HSE06 gives Pb<sub>8</sub>Sn<sub>4</sub>S<sub>9</sub>BrSe<sub>2</sub> (Cm, monoclinic) (far configuration) a calculated widest gap in the density of states around E<sub>F</sub> of 0.236 eV and a calculated ε(lowest unoccupied) − ε(highest occupied) of 0.000 eV.
EAM (force field) gives FeCo<sub>4</sub>Pd<sub>5</sub> (Pmmm, orthorhombic) a Debye temperature (elastic) of 345.8 K.
PET-OMat-S (machine-learned potential) predicts that LiAuH<sub>2</sub> (R-3m, rhombohedral) has a ΔE<sub>f</sub> of -0.27 eV atom⁻¹.
SCAN+rVV10 gives ordered GeS<sub>0.5</sub>Te<sub>0.5</sub>(110) surface (P2<sub>1</sub>/m, monoclinic) (16.4 Å thick film) a valence band maximum below the vacuum level of 4.97 eV.
r2SCAN+D4 predicts that SrSiAs2O8 (C2/m) has an average volume per atom of 12.4 Å³ per atom.
HSE06 gives Zn substituting for Ga in RbGaH2 (Pnma) (1 in 16) a calculated widest gap in the density of states around E<sub>F</sub> of 1.588 eV and a calculated ε(lowest unoccupied) − ε(highest occupied) of 0.000 eV.
r2SCAN gives ZrF<sub>4</sub>(001) surface (P2<sub>1</sub>/c, monoclinic) (15.3 Å thick film) an E<sub>surf</sub> of 0.71 J/m^2.
HSE06 predicts that Cs<sub>2</sub>PuO<sub>2</sub>Cl<sub>4</sub>(001) surface (C2/m, monoclinic) (11.8 Å thick film) has a net magnetic moment μ of 0.22 Bohr magnetons per atom.
r2SCAN predicts that Ti<sub>3</sub>Mo<sub>2</sub>Al(101) surface (P4/mmm, tetragonal) (12.1 Å thick film) has a mean nearest-neighbor separation of 2.626 Å, a slab thickness between the outermost nuclei of 10.68 Å and a minimum interatomic distance of 2.488 Å.
r2SCAN predicts that Mo<sub>Co</sub> in HfCo<sub>2</sub> (Fd-3m, cubic) (1 out of 16) has an average DOS within approximately ±0.4 eV of the Fermi level of 1.172 states/eV per atom.
PET-OMat-S (machine-learned potential) predicts that neutral V<sub>Ni</sub> in MgHfNi<sub>4</sub> (F-43m, cubic) (24-atom cell, μ<sub>i</sub> = μ<sub>i</sub>(pure element)) has a formation enthalpy of 1.96 eV.
HSE06 gives neutral V<sub>Zn</sub> (next to 5 Ag, 2 La and 5 Zn) in LaAg<sub>5</sub>Zn<sub>7</sub> (C2, monoclinic) (26-atom simulation cell) an average DOS within approximately ±0.4 eV of the Fermi level of 0.367 states/eV per atom.
OFR2 predicts that Sc<sub>Al</sub> (6-fold site) in Cu<sub>2</sub>Al<sub>3</sub> (P-3m1, trigonal) (1 out of 27) (remark: doubtful: it includes the strain energy of another functional's geometry) has an energy of substitution of 0.21 eV.
PET-OMat-S (machine-learned potential) gives ordered AlAs<sub>0.4</sub>Sb<sub>0.6</sub>(010) surface (Cm, monoclinic) (4.2 Å thick film) an E<sub>surf</sub> of 0.48 J/m^2.
HSE06 predicts that neutral Hf<sub>i</sub> in Mg<sub>3</sub>HfZr<sub>12</sub> (P4/mmm, tetragonal) (32-atom simulation cell) has an average DOS within approximately ±0.4 eV of the Fermi level of 0.892 states/eV per atom.
HSE12s predicts that MgRh<sub>2</sub>PtB (P4/mmm, tetragonal) has an average DOS within approximately ±0.4 eV of the Fermi level of 0.455 states/eV per atom.
PBEsol predicts that Fr<sub>3</sub>HBr<sub>2</sub> (P-3m1, trigonal) has an average volume per atom of 43.7 Å³ per atom.
HSE12 gives LiBaGaP<sub>2</sub>(100) surface (C2/m, monoclinic) (10.8 Å thick film) a calculated direct gap E<sub>g</sub>,dir of 1.468 eV.
LAK gives the (110) surface of CaBiO2Cl (P21/m) (10.2 Å film) (remark: doubtful: it includes the strain energy of another functional's geometry) an E<sub>surf</sub> of 0.55 J/m^2.
PET-OMat-S (machine-learned potential) gives ScZrIn (P6<sub>3</sub>/mmc, hexagonal) an elastic constant C<sub>44</sub> of 40.70 GPa, a VRH Poisson's ratio of 0.290, a polycrystalline P-wave velocity of 4.478 km s⁻¹, a polycrystalline shear wave velocity of 2.435 km s⁻¹ and a Debye temperature (elastic) of 285.7 K.
r2SCAN gives Sn<sub>In</sub> in InGaPSb (P3m1, trigonal) (11.1% Sn-doped) a unit-cell parameter a of 4.249 Å, a lattice parameter c of 7.059 Å, an average of the 4 shortest interatomic distances from the doping site of 2.701 Å and a ΔV<sub>atom</sub>/V<sub>atom</sub> of 0.627 %.
rev-vdW-DF2 gives Hf7Nb12Mo2W7C21 (R3) (far pair) (remark: doubtful: it includes the strain energy of another functional's geometry) a defect pairing energy (negative when pairing is favourable) of 0.927 eV.
SOGGA11 gives low-temperature orthorhombic La<sub>2</sub>CuO<sub>4</sub> an average DOS within approximately ±0.4 eV of the Fermi level of 0.157 states/eV per atom.
r2SCAN predicts that Co<sub>8</sub>Al(110) surface (I4/mmm, tetragonal) (10.5 Å thick film) has a mean nearest-neighbor separation of 2.442 Å, a slab thickness between the outermost nuclei of 8.788 Å and a minimum interatomic distance of 2.416 Å.
LDA gives SrCrMn₂F₈(100) (No. 65) (slab thickness = 10.5 Å) (remark: not the ground state) a net magnetic moment μ of 1.17 Bohr magnetons per atom.
r2SCAN predicts that Ta<sub>Nb</sub> (3-fold site) in NbN (P-62m, hexagonal) (1 out of 18) has a unit-cell parameter a of 5.225 Å, a lattice parameter c of 2.909 Å, an average of the 3 shortest interatomic distances from the doping site of 2.028 Å and a ΔV<sub>atom</sub>/V<sub>atom</sub> of -0.001 %.
r2SCAN gives Nb<sub>Ti</sub> in MgTiFe<sub>4</sub> (F-43m, cubic) (1 out of 4) (remark: doubtful) an average DOS within approximately ±0.4 eV of the Fermi level of 0.757 states/eV per atom, a spin polarisation in the vicinity of the Fermi level of -42.96 %, a total magnetization of the cell of 29.28 μ_B and a maximum local spin moment of 2.485 μ_B.
SOGGA11 predicts that Sr<sub>2</sub>RuGa (R3m, rhombohedral) has a calculated bandgap of 0.00 eV.
PBEsol gives Ti2IrPtCu2Al2 (P-4m2) an average DOS within approximately ±0.4 eV of the Fermi level of 0.533 states/eV per atom.
HSE06 predicts that Ni<sub>2</sub>Sn<sub>2</sub>Sb (P2<sub>1</sub>/m, monoclinic) has a calculated bandgap of 0.00 eV.
PBEsol gives Ge<sub>As</sub> (site 3 of 4) in CoPdAs<sub>6</sub> (C2/m, monoclinic) (1 out of 24) an average DOS within approximately ±0.4 eV of the Fermi level of 0.345 states/eV per atom.
OFR2 predicts that Mg<sub>2</sub>HgZnS<sub>4</sub> (I-42m, tetragonal) has a m<sub>h</sub>* (harmonic average over directions) of 0.471 m0.